Simulation summary

Task: estimate the DFT (PBEsol) result for the (101) surface of MoRh3Zn2 [P4/mmm] (5.4 Å film).
Answer: surface energy σ 2.3 J/m2

Q: What does DFT (PBEsol) give for a (11-20) slab of rhombohedral Al2GaNi4Y [R-3m] (10.0 Å film)?
A: The surface energy σ is 1.8 J/m2.

Q: What does r2SCAN+D3(BJ)-ATM give for the (110) surface of CaYRh2 [P4/mmm] (9.5 Å film)?
A: The surface energy σ is 1.5 J/m2.

Q: What does GAM give for a (11-20) slab of GaV2C MAX phase (7.3 Å film) (remark: doubtful: it includes the strain energy of another functional's geometry)?
A: The surface energy σ is 2.8 J/m2.

Task: estimate the DFT (PBEsol) result for a (110) slab of tetragonal MgCa2Ba [P4mm] (8.7 Å film).
Answer: surface energy σ 0.5 J/m2

Q: What does SOGGA give for the (010) surface of Ge2Si5C [Cm] (9.2 Å film) (remark: doubtful: it includes the strain energy of another functional's geometry)?
A: The surface energy σ is 1.0 J/m2.

Q: What does EAM (force field) give for a (100) slab of tetragonal Ag8Au [I4/mmm] (8.6 Å film)?
A: The surface energy σ is 1.1 J/m2.

Q: What does rev-vdW-DF2 give for a (001) slab of tetragonal CuBa2O4 [I4/mmm] (19.1 Å film) (remark: doubtful: it includes the strain energy of another functional's geometry)?
A: The surface energy σ is 0.5 J/m2.

Task: estimate the SevenNet-0 (machine-learned potential) result for the (110) surface of Mg8La [I4/mmm] (20.3 Å film).
Answer: surface energy σ 0.6 J/m2

Task: estimate the DFT (PBEsol) result for a (0001) slab of trigonal CoFe4 [P-3m1] (19.2 Å film).
Answer: surface energy σ 3.3 J/m2

Task: estimate the hybrid DFT (HSE06) result for the (001) surface of IrSbTe [P213] (9.6 Å film).
Answer: surface energy σ 1.1 J/m2

Task: estimate the rev-vdW-DF2 result for a (101) slab of tetragonal Cu6Sr2As5 [I4/mmm] (4.1 Å film) (remark: doubtful: it includes the strain energy of another functional's geometry).
Answer: surface energy σ 0.9 J/m2

Q: What does DFT (r2SCAN) give for a (110) slab of monoclinic V3CaO8 [C2/m] (4.7 Å film)?
A: The surface energy σ is 0.5 J/m2.

Task: estimate the optPBE-vdW result for a (100) slab of tetragonal Ni6PdPt2 [P42/mnm] (11.5 Å film) (remark: doubtful: it includes the strain energy of another functional's geometry).
Answer: surface energy σ 2.2 J/m2

Task: estimate the DFT (PBEsol) result for a (110) slab of tetragonal SnTe3 [P4/mmm] (18.9 Å film) (remark: doubtful).
Answer: surface energy σ 0.2 J/m2

Task: estimate the DFT (PBEsol) result for a (001) slab of orthorhombic CoLa3 [Pnma] (6.5 Å film).
Answer: surface energy σ 1.0 J/m2